First-principles data

Compound, Symmetry, Case, Method, Result
ZnGeAsP, I212121, -, r2SCAN meta-GGA, Zn-projected mean phonon frequency 154 cm-1; Ge-projected mean phonon frequency 195 cm-1; As-projected mean phonon frequency 187 cm-1; P-projected mean phonon frequency 304 cm-1
γ-PdCl2, P21/c, at 300 K, r2SCAN+rVV10, cubic-to-harmonic force ratio in percent at classical thermal displacements 18; percentage share of four-phonon interactions in the scattering of heat-conducting phonons 18; Wigner coherence term as a percentage of total κL 1